Task: estimate the r2SCAN result for MnMg$_{3}$Te$_{4}$ (P$\bar{4}$m2, #115).
Answer: E$_{f}$ -0.9 eV/atom

Task: estimate the r2SCAN result for AlNiLa$_{3}$S$_{7}$ (P6$_{3}$, #173).
Answer: E$_{f}$ -2.0 eV/atom

Q: What does r2SCAN give for L12 Pt$_{3}$Ti?
A: The E$_{f}$ is -0.9 eV/atom.

Q: What does r2SCAN+U+rVV10 give for Cu$_{2}$Ca$_{2}$O$_{5}$ (Pna2$_{1}$, #33)?
A: The E$_{f}$ is -1.9 eV/atom.

Q: What does r2SCAN give for MgAg$_{2}$GeTe$_{4}$ (I$\bar{4}$, #82)?
A: The E$_{f}$ is -0.3 eV/atom.

Q: What does r2SCAN give for In2MoO4(TeO3)2 (P21/c)?
A: The E$_{f}$ is -1.6 eV/atom.

Q: What does r2SCAN give for SnCuY$_{3}$Se$_{7}$ (P6$_{3}$, #173)?
A: The E$_{f}$ is -1.5 eV/atom.

Q: What does r2SCAN give for InHgPSe (R3m, #160)?
A: The E$_{f}$ is -0.3 eV/atom.

Q: What does r2SCAN+U give for nickel(II) metaphosphate (NiP$_{2}$O$_{6}$) (C2/c, #15)?
A: The E$_{f}$ is -2.2 eV/atom.

Task: estimate the r2SCAN result for α-diantimony trioxide.
Answer: E$_{f}$ -1.4 eV/atom
Measurements on it find a formation enthalpy of -336.8 kcal/mol for Sb4O6 (senarmontite, cubic).

Task: estimate the r2SCAN+U result for W$_{2}$Mn$_{3}$Ni$_{3}$Li$_{4}$O$_{16}$ (Cm, #8).
Answer: E$_{f}$ -2.0 eV/atom

Task: estimate the r2SCAN result for Si$_{2}$Se (Cmcm, #63).
Answer: E$_{f}$ -0.2 eV/atom

Q: What does r2SCAN give for TiNaSe$_{2}$ (R$\bar{3}$m, #166)?
A: The E$_{f}$ is -1.4 eV/atom.

Task: estimate the r2SCAN+rVV10 result for MnCd$_{2}$Te$_{3}$ (P3m1, #156).
Answer: E$_{f}$ -0.5 eV/atom

Task: estimate the r2SCAN result for Cs$_{3}$HSe$_{2}$O$_{8}$ phase III.
Answer: E$_{f}$ -1.4 eV/atom

Task: estimate the r2SCAN result for AgAlS2 (P3m1).
Answer: E$_{f}$ -0.8 eV/atom